We ran harmonic transition-state theory on optB88-vdW//rev-vdW-DF2 on MoO2I2* → MoO2I* + I* on Mo(321) precovered with 5.4 I/nm² (1.11 nm² cell) (remark: the same calculation in rev-vdW-DF2 missed its lab check on clean surfaces' barriers; the layer rearranges into a higher form than its reference, and a lower one may exist; the saddle has no imaginary mode on a rigid slab; may be too fast, as any rise to the separated fragments isn't counted) and found that its log10 of the forward rate constant in s⁻¹ (200 °C) is -2.3, its log10 of the forward rate constant in s⁻¹ (300 °C) is 0.4 and its log10 of the forward rate constant in s⁻¹ (400 °C) is 2.2. We ran r2SCAN on r2SCAN+rVV10 geometries on an O atom (in C11H10Co2O5; bonded to C, and to Hf of the surface; one of 2 alike) of the adsorbed product of the step CCTBA → CO* + C11H10Co2O5* (CCTBA dissociates at its Co-C bond) on pristine monoclinic HfO2(-111) (coverage 0.76 per nm²) (remark: the product may have lower forms; less sure, as electrons probably drifted into a level that the hole pulls down) and found that its Bader charge of O (with the core hole, counting its charge) is -0.76 e and its adsorbate's gain of Bader electrons with the core hole (which overstates the charge transfer) is 0.14. We ran HSE06 on r2SCAN geometries on an O atom (bonded to 2 In and 1 Ga; 3.52 Å from the defect) at an O vacancy holding two H (charge +2; as one H on metal and a hydroxyl; the missing O was bonded to 2 In and 2 Ga; nearest metals Ga at 1.8 Å, In at 2.4 Å, Ga at 2.4 Å, In at 2.4 Å and Ga at 3.4 Å) in amorphous ternary oxide containing indium and gallium in a mole ratio of 3 to 1 (remark: such values missed their lab check; a learned potential made the glass) and found that its quadrupole coupling C_Q of ¹⁷O is 5.66 MHz. We ran RPBE on rescaled r2SCAN geometries on Cl migration by the interstitial mechanism in Ni2Al3 (P-3m1) (remark: not checked against measurements; the lowest interstitial has a host atom off its site, which may take a high barrier to reach; in the undisturbed crystal it would dissolve less, bind to vacancies much more strongly and perhaps move faster; the barrier for three-dimensional diffusion is at rougher settings; one hop wasn't confirmed by a DFT saddle, so a barrier may be higher; reaching this path from the most stable site may cost more) and found that its migration barrier for diffusion in three dimensions (without zero-point energy) is 3.22 eV and its migration barrier for diffusion in three dimensions (with zero-point energy from r2SCAN) is 3.21 eV. We ran r2SCAN on an O atom (bonded to 1 In and 2 Ga; 2.95 Å from the defect) at an O vacancy holding one H (charge +1; as H on metal; the missing O was bonded to 1 In and 3 Ga; nearest metals Ga at 1.9 Å, Ga at 1.9 Å, Ga at 2.4 Å, In at 2.7 Å and Ga at 3.2 Å) in amorphous ternary oxide containing indium and gallium in a mole ratio of 1 to 2 (remark: not checked against measurements; a learned potential made the glass; without the cell's charged background, about 0.2 eV higher per unit of positive charge; with the core hole its sign may differ) and found that its initial-state O 1s binding-energy shift (relative to its element's mean in the defect-free film) is -0.14 eV and its initial-state O 1s binding-energy shift (relative to the same atom without the defect) is 0.10 eV. We ran HSE06 on r2SCAN geometries on an O atom (bonded to 1 In, 1 Ga and 1 Zn; 3.44 Å from the defect) at an O vacancy holding one H (charge -1; as H on metal; the missing O was bonded to 2 In, 1 Ga and 1 Zn; nearest metals Ga at 2.1 Å, In at 2.1 Å, Zn at 2.5 Å, In at 2.5 Å and In at 3.6 Å) in amorphous oxide with a metal composition of In:Ga:Zn = 3:2:1 (remark: such values missed their lab check; a learned potential made the glass; metals trap two of the electrons, and in HSE06 such forms are almost never as stable as charge +1; includes a lasting rearrangement of the glass) and found that its quadrupole coupling C_Q of ¹⁷O is 5.61 MHz. When C substituting for Si (C_Si) in beta-Si3N4 (net spin 0 μB at charge 0 and 1 μB at charge -1) is calculated with HSE06 (remark: one charge is never the lowest (negative U)), the mass-weighted displacement ΔQ between the charge states (0/-1) is 3.26 amu^½ Å and the largest displacement of an atom between the charge states (0/-1) is 0.49 Å. When an O–Ge defect pair (O_i–Ge_Y) in cubic Y2O3 (charge +2, spin 1/2, on the Y site with 6 O at a mean 2.28 Å, about C1 symmetry, nucleus: O with 1 O at 1.44 Å and 3 Y at 2.25 to 2.39 Å, 3.45 Å from the atom with the most spin) is calculated with DD-PBE0 on HSE06 geometries, the isotropic ¹⁷O hyperfine coupling a is -1.05 MHz, the axial ¹⁷O hyperfine coupling b (A∥ = a + 2b) is -3.54 MHz, the quadrupole coupling eQVzz/h of ¹⁷O is -18.9 MHz and the net spin on the atom (in its Voronoi cell) is 0.013 electrons. We ran r2SCAN on cleavage through a sheet of interstitial H in the (0001) plane of Ru (P63/mmc) (7.9 H per nm² or 1 per 2 primitive cells of the plane, neutral cell, cut between atomic planes 2.13 Å apart) and found that its rigid separation energy (at a rigid opening of 2.2 Å) is 4.314 J/m² and its rigid separation energy (rigidly separated, far apart) is 4.635 J/m². When an N atom (bonded to 3 C and Al) of intact adsorbed AlH3(NEtMe2) on bare Cu(111) (coverage 1.14 per nm²) is calculated with RPBE ΔSCF on r2SCAN+rVV10 geometries (remark: its lab check passed, but had no case like this; at best metastable, as a reacted form is lower; the hole is probably overscreened in this small cell), the core-level N 1s binding energy (from the Fermi level, calibrated to one measured line) is 401.30 eV. When diffusion of the interstitial H along the Σ7 (321)[-111] symmetric tilt grain boundary in CsCl-type RuAl is calculated with r2SCAN (remark: not checked against measurements), the migration barrier (along [-111]) is 0.48 eV, the migration barrier (along [1-45]) is 0.64 eV, the migration barrier in the easiest direction minus the bulk's is 0.28 eV and the migration barrier in the easiest direction minus the bulk's, plus the segregation energy is -0.15 eV. When wurtzite GaN co-doped with Be (8.33% of cation sites) and Hf (8.33% of cation sites) (stress-free, one quasi-random Ga40Be4Hf4N48 cell, single domain) is calculated with r2SCAN+rVV10 (remark: not checked against measurements), the piezoelectric constant e33 is 0.98 C/m², the piezoelectric constant e31 is -0.44 C/m², the piezoelectric constant e15 is -0.27 C/m² and the piezoelectric constant e31,f of a clamped film is -0.74 C/m².